First-principles data

[PET-OMat-S (machine-learned potential)] MgMnSb₂ (space group P4/nmm, #129): E_form = 0.00 eV atom⁻¹
[DFT (LDA)] GaAl₄As₅ (space group R3m, #160), +2.4% uniaxial deformation along [0001]: E_strained − E_unstrained = 5.317 meV atom⁻¹, longitudinal stress in uniaxial tension (+) or compression (−) = 3.165 GPa
[DFT-r2SCAN] InGa₂Al₃N₆ (space group Cm, #8) (remark: doubtful): hole effective mass (harmonic mean over directions) = 0.757 m_0
[DFT-PBEsol] Ti₂PdNiSi₄ (space group Pm, #6): softest optical mode frequency at q = 0 (negative if unstable) = 96.32 cm⁻¹